DFT results

Q: What does GGA-PBE give for CrAl3O6 in R3 (at 1.5 GPa) (remark: doubtful: the k-points may have missed a band edge, or a crossing of bands)?
A: The average electron effective mass is 2.77 m_0.

Task: estimate the TPSS result for ordered MgSn0.5Si0.5N2 in I-4.
Answer: average electron effective mass 0.25 m_0

Q: What does GLLB-SC give for TaNbO5 in I4mm (remark: doubtful)?
A: The average electron effective mass is 0.54 m_0.

Task: estimate the vdW-DF-C09 result for ordered Sn0.5Ge0.5N in Ima2 ((001)-plane biaxial strain: -1.5%).
Answer: average electron effective mass 0.25 m_0

Task: estimate the GGA-PBEsol result for Pb4Zr2Sb2O13 in Imm2 (at 6 GPa).
Answer: average electron effective mass 0.34 m_0

Task: estimate the WC result for SnGeO4 in Cmmm (-1.5% biaxial strain in the (010) plane).
Answer: average electron effective mass 0.19 m_0

Task: estimate the GGA-PBE result for ordered AlP0.75As0.25 in P-4m2 (+2.25% biaxial strain parallel to (001), zero out-of-plane strain) (remark: doubtful).
Answer: average electron effective mass 0.35 m_0

Q: What does GGA-PBEsol give for Li3Cu5O4 in C2 (at the lattice parameters of In3Cu5O4) (remark: doubtful: a control may not isolate what it is meant to, or may not be quite as described)?
A: The average electron effective mass is 1.72 m_0.

Q: What does r²SCAN give for Ti5SiN8 in F-43m?
A: The average electron effective mass is 0.31 m_0.

Task: estimate the GGA-PBE result for kappa-Al2O3.
Answer: average electron effective mass 0.38 m_0

Task: estimate the r²SCAN+D3(BJ) result for Na2S3 in Cmc21.
Answer: average electron effective mass 0.52 m_0

Q: What does PBE+D3(BJ) give for Na3Cl2Br in P-6m2?
A: The average electron effective mass is 0.38 m_0.

Task: estimate the r²SCAN result for Pb2HfSnO6 in P4/mmm.
Answer: average electron effective mass 0.30 m_0

Task: estimate the GGA-PBEsol result for hexagonal InGaO3 in P63/mmc (-1% biaxial strain in the (0001) plane).
Answer: average electron effective mass 0.19 m_0

Task: estimate the GGA-PBEsol result for LaScO3 in P3m1.
Answer: average electron effective mass 1.02 m_0

Task: estimate the GGA-PBEsol result for Cu4TiS4 in I-42m (-4.5% biaxial strain parallel to (001), zero out-of-plane strain).
Answer: average electron effective mass 0.75 m_0

Task: estimate the r²SCAN result for LaYNb2O8 in P2 (+1.5% biaxial strain in the (100) plane).
Answer: average electron effective mass 2.00 m_0

Q: What does revPBE give for ordered Mg0.5Zn0.5O in P3m1 ((0001)-plane biaxial strain: +1%)?
A: The average electron effective mass is 0.25 m_0.

Task: estimate the LDA result for ordered PbHf0.5Ti0.5O3 in Fm-3m.
Answer: average electron effective mass 0.75 m_0

Task: estimate the LDA result for ScGe2SbTe5 in P3m1 (remark: doubtful: the gap is so narrow that the bands may be inverted).
Answer: average electron effective mass 0.45 m_0

Q: What does GGA-PBEsol give for YLuScAlO6 in R3?
A: The average electron effective mass is 1.99 m_0.

In the lab, SiC (α, wurtzite, P63mc) at ambient pressure shows an electron mass of 0.6 m_e.
Task: estimate the GGA-PBE result for 24R-SiC (at a pressure of 8 GPa).
Answer: average electron effective mass 0.46 m_0

Q: What does GGA-PBE give for CdZnS2 in P3m1 (+2.4% biaxial strain in the (10-10) plane)?
A: The average electron effective mass is 0.14 m_0.

Task: estimate the GGA-PBEsol result for NaCuS in P4/nmm ((001)-plane biaxial strain: +2%).
Answer: average electron effective mass 0.10 m_0